{"compound": "CuRhScSi", "space_group": "F4̄3m", "method": "HSE06", "remark": "without LO-TO splitting", "highest-frequency Γ mode without LO–TO splitting [cm^-1]": 287}
{"compound": "Rh₃Ca₂P", "space_group": "R3̄m", "method": "HSE06", "remark": "without LO-TO splitting", "highest-frequency Γ mode without LO–TO splitting [cm^-1]": 283}
{"compound": "SnPbS₂", "space_group": "R3̄m", "system": "under biaxial strain of +1% in the (0001) plane", "method": "r²SCAN", "remark": "without LO-TO splitting", "highest-frequency Γ mode without LO–TO splitting [cm^-1]": 227}
{"compound": "Fr2NaGaCl5F", "space_group": "I4mm", "system": "+1.8% shear strain between [110] and [001]", "method": "r²SCAN", "remark": "without LO-TO splitting", "highest-frequency Γ mode without LO–TO splitting [cm^-1]": 451}
{"compound": "Li2Tl2STe3", "space_group": "C2", "system": "+1% biaxial strain in the (001) plane", "method": "GGA-PBEsol", "remark": "without LO-TO splitting", "highest-frequency Γ mode without LO–TO splitting [cm^-1]": 383}
{"compound": "BaPdPbSi2", "space_group": "I4mm", "system": "on the lattice of BaPdGeSi2", "method": "r²SCAN", "remark": "without LO-TO splitting", "highest-frequency Γ mode without LO–TO splitting [cm^-1]": 327}
{"compound": "Ta₂CaBa₃O₉", "space_group": "P3̄m1", "method": "GGA-PBEsol", "remark": "without LO-TO splitting", "highest-frequency Γ mode without LO–TO splitting [cm^-1]": 822}
{"compound": "NiPt₂Mg", "space_group": "Cmmm", "system": "+6.75% shear, axes [010] and [100]", "method": "MACE-MPA-0 (machine-learned potential)", "remark": "without LO-TO splitting", "highest-frequency Γ mode without LO–TO splitting [cm^-1]": 334}